SrAg2Ga2 in #139 | PET-MAD-S 1.6 (machine-learned potential) (remark: doubtful: it relaxed to a cell whose proportions differ from the given one's by over 8%; without LO-TO splitting) | highest Γ-point phonon frequency: 198 cm-1
PdIr2Si2 in #164 | HSE06 | minimum optical phonon frequency ω_min at the Γ point (imaginary modes negative): 121.0 cm-1